Simulation summary

p(2×2) asymmetric-dimer structure of clean Si0.5Ge0.5(100), SiH4 adsorbed, 1.22 nm² cell by transition-state theory on optB88-vdW//r²SCAN+rVV10 (remark: not checked against measurements; one random arrangement of the alloy) → Ea(molecular desorption, 250 °C) in the Arrhenius rate law 0.29 eV, common logarithm of k_des in s⁻¹ for the molecularly adsorbed species leaving intact at 150 °C 11.3, common logarithm of k_des in s⁻¹ for the molecularly adsorbed species leaving intact at 250 °C 12.0, common logarithm of k_des in s⁻¹ for the molecularly adsorbed species leaving intact at 350 °C 12.4, common logarithm of k_des in s⁻¹ for the molecularly adsorbed species leaving intact at 450 °C 12.7
a-In-Ga-O (cation ratio In:Ga = 1:1), defect-free, quenched sample 1 by HSE06 ΔSCF on r²SCAN geometries (remark: such values missed their lab check; a learned potential made the glass) → change in mean BE(O 1s) − mean BE(In 3d) vs. crystalline In2O3 0.00 eV, change in the site-averaged binding-energy spacing ΔEB(O 1s − Ga 2p) on going from crystalline β-Ga2O3 to the sample -0.36 eV
the gas-phase reaction GaH3(PH3) → GaH3 + PH3 by r²SCAN-D4//PBE0-D3(BJ) (remark: this method missed its lab check) → BDE_298 57.6 kJ/mol
gas-phase dissociative electron attachment e⁻ + c-C3F6O → C2F3O (SMILES F[C]1OC1(F)F) + CF3⁻, parent molecule: hexafluoropropylene oxide by CCSD(T)//ωB97X-D3(BJ) (remark: not checked against measurements) → thermodynamic threshold (T = 0 K) 2.48 eV
an extra Cu atom in amorphous ZnSnO3, charge -1, mean over cells' lowest sites by DFT-r2SCAN (remark: this method missed its lab check; a learned potential made the glass; charge or spin leaves the guest in some cells) → separation of the copper atom from its closest neighbor 1.84 Å
amorphous SiO2 with 4.1 OH/nm², trimethylindium adsorbed on a full inhibitor layer of (dimethylamino)trimethylsilane (bound by SiMe3(NMe2) + H* → SiC3H9* + C2H7N; 2.8 per nm²), 1.45 nm² cell, gas at 10 Pa by transition-state theory on optB88-vdW//r²SCAN+rVV10 (remark: not checked against measurements; one patch of a glass that a learned potential made; the slab has a lower form; with estimated vibrations) → log₁₀ of the equilibrium fractional surface coverage of the undissociated molecule at 250 °C, reactions excluded -6.1
MoP (space group P-6m2), free-standing 1.12 nm thick (10-10) film, 8 atomic layers, unlike faces with the top one P-terminated, with 9.7 N atoms/nm² adsorbed in an ordered layer on the top face by PBEsol + non-self-consistent spin-orbit coupling on rescaled r²SCAN geometries → electronic density of states D(EF) per atom of the conducting material 0.457 states/(eV atom)
AlMe3 adsorbed on fluorinated monoclinic HfO2(001), with 7.6 bridging F per nm², coverage 0.95 per nm², intact by ωB97M-V//r²SCAN+rVV10 (remark: not checked against measurements; one of several forms of this termination; the surface is metastable, as it has a lower form) → ΔE_ads relative to ½ Al2(CH3)6(g) -1.30 eV
second saddle point on the path by which F⁻ cleaves the Si–N bond of the SiCN model compound Si(NH2)3-N(CH3)2 in water, 3 further explicit waters, etchant at 1 mol/L, associative path; at this point: H transfer by ωB97M-V/SMD//B3LYP-D4 → Wiberg bond index of the Si–N bond to the leaving group 0.50, IAO charge on the central Si atom 1.73 e, IAO charge on the leaving N -0.60 e
gaseous CoFCl2⁺, rearranged, cation of: dichlorofluorocobalt by ωB97M-V//ωB97X-D3(BJ) → spin multiplicity of the ground state 4
unsupported 6-cation-layer slab model of the rutile (P42/mnm) TiO2 (101) surface, 2×1 cell, with 2 HF taken up on each face per 50 Å² cell by r²SCAN+rVV10 (remark: not checked against measurements) → average bond length in cation layer 1 from the surface (averaged over both surfaces) 1.882 Å, average bond length in cation layer 2 from the surface (averaged over both surfaces) 1.942 Å, average bond length in cation layer 3 from the surface (averaged over both surfaces) 1.952 Å
amorphous InGaZnO4 (cooled at 270 K/ps), O atom (bonded to 2 In and 2 Zn; 3.88 Å from the defect) at interstitial H (charge -1; as a hydroxyl; nearest metals In at 2.5 Å, In at 2.5 Å, In at 2.8 Å, Zn at 2.8 Å and In at 3.0 Å) by DFT-r2SCAN (remark: not checked against measurements; a learned potential made the glass; metals trap two of the electrons, and in HSE06 such forms are almost never as stable as charge +1; without the cell's charged background, about 0.2 eV higher per unit of positive charge; with the core hole its sign may differ) → ΔEB(O 1s, initial state) with respect to the pristine-film O average -0.17 eV, initial-state ΔBE(O 1s) vs. the same atom without the defect -0.09 eV